Simulation summary

Crystal  Symmetry  Case  Functional  Remark  Result
cubic PdCu  Pm3̄m, no. 221  (111) cleavage  DFT-r2SCAN  this method missed its lab check; leaves out plastic flow and lattice trapping  lowest mode-I Griffith critical stress intensity KG among all crack-front directions 0.78 MPa m^0.5; maximum Griffith mode-I fracture toughness over crack-front directions 0.83 MPa m^0.5
rocksalt MgO  -  Au atom occupying a Mg lattice site, charge 0, spin 1/2, about D4h symmetry, nucleus: O with 5 Mg at 2.04 to 2.15 Å and 1 Au at 2.19 Å, 2.19 Å from the atom with the most spin, mean of 4 alike  r2SCAN on HSE06 geometries  in a test radical the isotropic part was over 25% off the all-electron value  ¹⁷O hyperfine coupling (Axx + Ayy + Azz)/3 -63.4 MHz; uniaxial hyperfine constant b of the oxygen-17 nucleus (A∥ = a + 2b) -20.4 MHz
gas-phase adduct of Rh(NH₂)₂F₄ with NH₃ preceding protonolysis to Rh(NH₂)₃F₃ and HF  -  spin quartet  ωB97M-V//ωB97X-D3(BJ)  not checked against measurements  enthalpy relative to the separated reactants at 298 K -36.1 kJ/mol
interfacial N dangling bond backed by three Ga, with F added, in Al₂O₃/Al₀.₂₅Ga₀.₇₅N(0001)  -  in the Al₀.₂₅Ga₀.₇₅N, 1.2 Å away from interface 2 with Al₂O₃, nitrogen face (0001̄)  HISS  one site in one model; the site was built around H, so may be tight; a lower structure may be missing; the passivant doesn't stay bonded at the defect; the defect moves or rebonds away from this site; its depth differs with its charge; not checked against measurements  F binding energy at fixed charge state q = -1 (free-atom reference, positive = bound) 3.11 eV; E_bind(F) (isolated-atom reference, exothermic positive, EF at midgap of Al₀.₂₅Ga₀.₇₅N) 3.11 eV; E_bind(F) (isolated-atom reference, exothermic positive, EF = E_CBM of Al₀.₂₅Ga₀.₇₅N) 5.28 eV